r2SCAN+rVV10 run on orthorhombic Rb2HgS2 (Pbam, No. 55) finished: pressure dependence of the mean index of refraction d⟨n⟩/dP = 34.69 10⁻³ per GPa, maximum stress-optic coefficient = 26.54 per TPa, highest AO figure of merit for longitudinal acoustic waves = 67.84 10⁻¹⁵ s³/kg, maximum n⁷p²/(ρv) for Brillouin scattering = 925 10⁻⁹ m² s/kg